DFT results

BaIrSi (P4/nmm) was studied in r²SCAN, where its rigidity modulus equals 24 GPa and its modulus of elasticity equals 58 GPa.
KGaTe2 (I4/mcm) was studied in the study of doping limits (r²SCAN, against HSE06's band edges), where its n-type doping limit (E_CBM − EF) equals 0.00 eV.
ScCo2 (P6_3/mmc) (non-spin-polarized) was studied in r²SCAN, where its theoretical density equals 6.94 g/cm³, its cohesive energy equals 4.62 eV per atom and its N(EF) equals 0.66 per eV per atom.
In2V3Cl8 (P6_3mc) was studied in r²SCAN+rVV10, where its incompressibility equals 14 GPa.
The (012) surface of Sc6Cu2O (P21/c) was studied in r²SCAN+rVV10, where its specific surface energy equals 1.75 J/m^2.
HfAl2Ge(110) surface (I4/mmm) was studied in GGA-PBEsol, where its specific surface energy equals 1.39 J/m^2.
Within r²SCAN+rVV10, CdAlSiP3(001) surface (P2_1) is found to have a specific surface energy of 0.87 J/m^2.
Within r²SCAN, SrCa2SnTe4(100) surface (I4/mmm) is found to have a valence band maximum below the vacuum level of 4.16 eV.
La2O2(SO4) (C2/c) was studied in HSE, where its calculated E_gap equals 6.88 eV. When it is measured, the band gap is 5.3 eV (monoclinic).
In2Al2C (R-3m) was studied in r²SCAN, where its volume equals 16.5 Å^3/atom.
Within r²SCAN+rVV10, Ca2BiI (P6_3/mmc) is found to have a total magnetic moment per atom of 0.00 μB per atom.
Within r²SCAN, Na2Sc2SnS6 (C2/m) is found to have a volume of 22.1 Å^3/atom.